First-principles data

1. triclinic La2Cu2P3 [P-1, triclinic]: HSE06 D(E) averaged from about 0.4 eV below to about 0.4 eV above EF 0.049 states/eV per atom
2. ScAgGa [P-6m2], Pd substituting for Ag, 25% Pd: PBEsol D(E) averaged from about 0.4 eV below to about 0.4 eV above EF 0.623 states/eV per atom